Computed values

## aqueous [Zn(NH3)2(OH)(H2O)2]⁺, trigonal bipyramidal, singlet
ωB97M-V/SMD//B3LYP-D4 with no outer waters results
IAO-derived charge on the zinc atom: 1.53 e
mean charge on an ammine (NH3) ligand from intrinsic atomic orbital analysis: 0.11 e
mean IAO charge of the aqua ligands: 0.04 e
partial charge on the hydroxide ligand from intrinsic atomic orbital analysis: -0.84 e
partial charge on the most positive H atom from intrinsic atomic orbital analysis: 0.426 e

## [ZnI(H₂O)₅]⁺(aq), octahedral, singlet
ωB97M-V/SMD//B3LYP-D4 with no outer waters results
IAO-derived charge on the zinc atom: 1.50 e
intrinsic atomic orbital (IAO) partial charge of the I ligand: -0.79 e
mean IAO charge of the aqua ligands: 0.06 e
partial charge on the most positive H atom from intrinsic atomic orbital analysis: 0.432 e

## [Zn(C₃H₁₀N₂)(H₂O)₄]2+ in water, octahedral, singlet, ligand bound by 2 amine N; ligand, in any protonation state: 1,3-diaminopropane
ωB97M-V/SMD//B3LYP-D4 with no outer waters results
IAO-derived charge on the zinc atom: 1.54 e
intrinsic atomic orbital charge on the 1,3-diaminopropane ligand: 0.22 e
mean IAO charge of the aqua ligands: 0.06 e
partial charge on the most positive H atom from intrinsic atomic orbital analysis: 0.431 e

## water-solvated [Zn(C₄H₄O₄)(H₂O)₅] complex, octahedral, singlet, ligand bound by 1 carboxyl O; ligand, in any protonation state: succinate
ωB97M-V/SMD//B3LYP-D4 with no outer waters results
IAO-derived charge on the zinc atom: 1.56 e
intrinsic atomic orbital charge on the succinate ligand: -1.62 e
mean IAO charge of the aqua ligands: 0.01 e
partial charge on the most positive H atom from intrinsic atomic orbital analysis: 0.433 e